Simulation summary

According to HSE06 on r2SCAN+rVV10 geometries, MoS2 (4 layers, stacked AbA BcB CaC AbA) (stacking order: bottom → top, anions: uppercase, applied field: D/ε0 out of plane, positive direction: up, geometry: fixed) (remark: not checked against measurements) has an out-of-plane electronic sheet polarizability divided by ε_0 (slope of the potential step as a function of field) of 20.30 Å.